Computed values

* ZrSi2 (Cmcm), Cl migration by the interstitial mechanism, at rest Cl takes a site of Si and pushes that atom out, in the slowest direction, along [010]: PBEsol + harmonic transition-state theory on rescaled r²SCAN geometries and vibrations (remark: not checked against measurements; one saddle of the network is mostly a move of host atoms, with an assumed prefactor; most of the impurity would be trapped at vacancies, so a measured diffusivity would be lower; reaching this path from the most stable site may cost more) log₁₀ D (D in m²/s) at 100 °C -38.4, log₁₀ D (D in m²/s) at 400 °C -24.5, log₁₀ D (D in m²/s) at 800 °C -18.1, effective activation energy of diffusivity, −k$_{B}$ d(ln D)/d(1/T), at 400 °C 2.30 eV, common logarithm of the diffusion frequency factor D₀ in m²/s at 400 °C -7.3
* the reaction cyclo[CCCH2CH2CCH(O)CH2CH2]* + O* → cyclo[CCCH2CH2CH(O)CCH2CH]* + OH* on Ir(100): r²SCAN+rVV10//rev-vdW-DF2 (remark: the same calculation in rev-vdW-DF2 missed its lab check) E$_{TS}$ − E$_{IS}$, with the reactants adsorbed separately as the initial state 1.71 eV